* ordered BaGe0.5Si0.5 (010) in Amm2, #38, 10.0 Å film: DFT (PBEsol) surface energy 0.82 J/m²